Calculated properties

Calculations on the reaction B(C2H5)3(g) + NH2* → NH(B(C2H5)2)* + C2H6(g) (exchange with a surface group; the two bonds swap partners) at a surface Al atom on AlN(10-10), otherwise clean (a neighbouring N bears H, 1.23 nm² cell) with r2SCAN+rVV10 yield a post-reaction bond distance R(B-N) of the newly formed bond of 1.40 Å.